Calculated properties

DFT-r2SCAN predicts that the (110) surface plane of Ca₄InO₅ (calcium indium oxide) (space group I4/m, No. 87) (top layer half a plane of InO, then CaO) has a mean tensile surface stress (τ11 + τ22)/2 of 1.5 N/m.
DFT-r2SCAN predicts that the (001) surface of FeMo2S4 (space group C2/c) (ending in half a plane of Fe over S) has an outward relaxation of surface Fe atoms relative to the slab center of -0.51 Å.
DFT-r2SCAN predicts that the (10-11) surface of Nb5Si3 (space group P63/mcm) (ending in half a plane of Nb over Si) has an outward relaxation of surface Nb atoms relative to the slab center of -0.77 Å.
r2SCAN+U predicts that the (100) surface of SrV(BO3)2 (space group P-1) (ending in half a plane of O over B, O, half a plane of O and SrV, from the bulk band edges) has an E_vac − E_VBM of 6.07 eV.
r2SCAN with HSE06 band edges gives Sc-site Eu in ScWN₃ (scandium tungsten nitride) (space group R3c, No. 161) (remark: further charges may be stable) a number of unpaired electrons (q = +1) of 5, a number of unpaired electrons (q = 0) of 6 and a number of unpaired electrons (q = -1) of 7.
r2SCAN with HSE06 band edges predicts that Si-site Al in X2-Y₂SiO₅ has a (-/0) acceptor level above the valence band of 1.44 eV and a (-/0) acceptor level below the conduction band of 5.07 eV.
DFT-HSE06 gives As-site W in PbAs₂O₆ (space group P-31m, No. 162) a (0/+) donor level above the valence band of 2.10 eV, a (0/+) donor level below the conduction band of 1.76 eV, a (-/0) acceptor level above the valence band of 3.67 eV and a (-/0) acceptor level below the conduction band of 0.19 eV.
r2SCAN with HSE06 band edges gives Zn-site Mn in Ca₂ZnN₂ (calcium zinc nitride) (space group I4/mmm, No. 139) (remark: further charges may be stable) a number of unpaired electrons (q = +1) of 2 and a number of unpaired electrons (q = 0) of 1.